DFT results

## amorphous SiO2 with 4.1×10¹⁴ OH/cm², reaction O-H* + MoO2Cl2 → O-MoO2Cl* + HCl at a full inhibitor layer of butyltrihydroxysilane (bound by Si(nBu)(OH)3 + H* → SiC4H11O2* + H2O; 2.8 per nm²), less one molecule per cell,, 1.45 nm² supercell, gas pressure 10 Pa
transition-state theory on HSE06-D3(BJ)//r2SCAN+rVV10 results
remark: not checked against measurements; one patch of a glass that a learned potential made; the slab has a lower form; with estimated vibrations
Arrhenius activation energy of the reaction from the adsorbed state (400 °C): 0.46 eV
log10 of the rate constant of the reaction from the adsorbed state in s⁻¹ (400 °C): 9.8
log10 of the reverse rate constant in s⁻¹ (400 °C): 9.4
Arrhenius activation energy of desorption of the gaseous product (400 °C): 0.42 eV
log10 of the rate constant of desorption of the gaseous product in s⁻¹ (400 °C): 13.1
log10 of the reaction probability per collision (400 °C): -0.9

## pristine Ru(0001), reaction HfCp(NMe2)3 → C11H22HfN3* + H* (by C-H scission; HfCp(NMe2)3 = (cyclopentadienyl)tris(dimethylamido)hafnium) at a full inhibitor layer of acetic acid (bound by AcOH → C2H3O2* + ½ H2; 7.6 per nm²), 1.57 nm² supercell, gas pressure 10 Pa
transition-state theory on optB88-vdW//r2SCAN+rVV10 results
remark: not checked against measurements; from a constrained structure, not a true saddle; the inhibitors move aside, over an unknown barrier; with estimated vibrations
Arrhenius activation energy of the reaction from the adsorbed state (250 °C): 4.57 eV
log10 of the rate constant of the reaction from the adsorbed state in s⁻¹ (250 °C): -35.7
log10 of the reaction probability per collision (250 °C): -48.4

## amorphous HfO2 with 6.7×10¹⁴ OH/cm², reaction O-H* + HfCp(NMe2)3 → O-Hf(C5H5)(NMe2)2* + HNMe2 (HfCp(NMe2)3 = (cyclopentadienyl)tris(dimethylamido)hafnium) at a full inhibitor layer of 2,2,6,6-tetramethyl-3,5-heptanedione (enol) (bound by Hthd + OH* → C11H19O2* + H2O; 1.7 per nm²), 1.19 nm² supercell, gas pressure 10 Pa
transition-state theory on optB88-vdW//r2SCAN+rVV10 results
remark: not checked against measurements; from a constrained structure, not a true saddle; one patch of a glass that a learned potential made; with estimated vibrations
Arrhenius activation energy of the reaction from the adsorbed state (250 °C): 4.41 eV
log10 of the rate constant of the reaction from the adsorbed state in s⁻¹ (250 °C): -34.4
log10 of the reaction probability per collision (250 °C): -44.9

## a-Si3N4 with an areal density of 4.3 per nm² for NH2 and 4.3 per nm² for NH, reaction [C4H10N]H* + RuO4 → [C4H10N]ORuO2(OH)* at a full inhibitor layer of butylamine (bound by BuNH2 → C4H11N*; 1.7 per nm²), 1.16 nm² supercell, gas pressure 10 Pa
transition-state theory on optB88-vdW//r2SCAN+rVV10 results
remark: not checked against measurements; its edge-sharing tetrahedra may be unusually reactive; its electronic state is in doubt; one patch of a glass that a learned potential made; the adsorbed precursor is ionized, so this holds only at about one per cell; the slab has a lower form; with estimated vibrations
Arrhenius activation energy of the reaction from the adsorbed state (250 °C): 0.90 eV
log10 of the rate constant of the reaction from the adsorbed state in s⁻¹ (250 °C): 2.7

## amorphous Al2O3 with 7.2×10¹⁴ OH/cm², reaction Ru(chd)(CO)3 → Ru(chd)(CO)2* + CO (Ru(chd)(CO)3 = tricarbonyl(1,3-cyclohexadiene)ruthenium), 1.11 nm² supercell, gas pressure 10 Pa
transition-state theory on rev-vdW-DF2//r2SCAN+rVV10 results
remark: this method missed its lab check on sticking probabilities; one patch of a glass that a learned potential made; other bonds change too; the slab has a lower form
Arrhenius activation energy of the reaction from the adsorbed state (250 °C): 1.47 eV
log10 of the rate constant of the reaction from the adsorbed state in s⁻¹ (250 °C): -0.8
log10 of the reverse rate constant in s⁻¹ (250 °C): 7.6
log10 of the reaction probability per collision (250 °C): -12.5

## pristine Mo(110), reaction [C6H5N]H* + Mo(NMe2)4 → [C6H5N]Mo(NMe2)3* + HNMe2 (Mo(NMe2)4 = tetrakis(dimethylamido)molybdenum) at a full inhibitor layer of aniline (bound by aniline → C6H6N* + ½ H2; 2.6 per nm²), 1.54 nm² supercell, gas pressure 10 Pa
transition-state theory on rev-vdW-DF2//r2SCAN+rVV10 results
remark: not checked against measurements; with estimated vibrations
Arrhenius activation energy of the reaction from the adsorbed state (250 °C): 1.67 eV
log10 of the rate constant of the reaction from the adsorbed state in s⁻¹ (250 °C): -6.7
log10 of the reverse rate constant in s⁻¹ (250 °C): 1.9
log10 of the reaction probability per collision (250 °C): -20.0

## pristine W(110), reaction [C6H5N]H* + Ta(NMe2)5 → [C6H5N]Ta(NMe2)4* + HNMe2 (Ta(NMe2)5 = pentakis(dimethylamido)tantalum) at a full inhibitor layer of aniline (bound by aniline → C6H6N* + ½ H2; 2.0 per nm²), 1.48 nm² supercell, gas pressure 10 Pa
transition-state theory on r2SCAN+rVV10 results
remark: not checked against measurements; an unconfirmed saddle; with estimated vibrations
Arrhenius activation energy of the reaction from the adsorbed state (250 °C): 0.66 eV
log10 of the prefactor of the reaction from the adsorbed state in s⁻¹ (250 °C): 9.6
log10 of the rate constant of the reaction from the adsorbed state in s⁻¹ (250 °C): 3.3
log10 of the reverse rate constant in s⁻¹ (250 °C): 8.6
log10 of the reaction probability per collision (250 °C): -6.4

## TiN(111) with NH adsorbed at full coverage in the would-be N positions of the next layer, reaction N-H* + Hf(NMe2)4 → N-Hf(NMe2)3* + HNMe2 (Hf(NMe2)4 = tetrakis(dimethylamido)hafnium), 0.93 nm² supercell, gas pressure 10 Pa
transition-state theory on rev-vdW-DF2//r2SCAN+rVV10 results
remark: this method missed its lab check on sticking probabilities; crowded by its periodic images
Arrhenius activation energy of the reaction from the adsorbed state (250 °C): 0.72 eV
log10 of the rate constant of the reaction from the adsorbed state in s⁻¹ (250 °C): 3.8
log10 of the reaction probability per collision (250 °C): -10.1

## OH-terminated a-MoO3 (4.1 OH/nm²) as a model for molybdenum native oxide, reaction O-H* + MoO2Br2 → O-MoO2Br* + HBr, 1.46 nm² supercell, gas pressure 10 Pa
transition-state theory on optB88-vdW//r2SCAN+rVV10 results
remark: r2SCAN+rVV10 missed its lab check on sticking probabilities; an upper limit; from a constrained structure, not a true saddle; one patch of a glass that a learned potential made; with estimated vibrations
Arrhenius activation energy of the reaction from the adsorbed state (250 °C): 0.95 eV
log10 of the rate constant of the reaction from the adsorbed state in s⁻¹ (250 °C): 3.6
log10 of the reaction probability per collision (250 °C): -5.6

## pristine Cu(111), reaction Hf(NMe2)4 → C8H23HfN4* + H* (by C-H scission; Hf(NMe2)4 = tetrakis(dimethylamido)hafnium) at a full inhibitor layer of pyrrole (bound by pyrrole → C4H4N* + ½ H2; 4.0 per nm²), 1.48 nm² supercell, gas pressure 10 Pa
transition-state theory on rev-vdW-DF2//r2SCAN+rVV10 results
remark: not checked against measurements; the inhibitors move aside, over an unknown barrier; with estimated vibrations
Arrhenius activation energy of the reaction from the adsorbed state (250 °C): 0.96 eV
log10 of the rate constant of the reaction from the adsorbed state in s⁻¹ (250 °C): 0.7
log10 of the reverse rate constant in s⁻¹ (250 °C): 8.9
log10 of the reaction probability per collision (250 °C): -12.3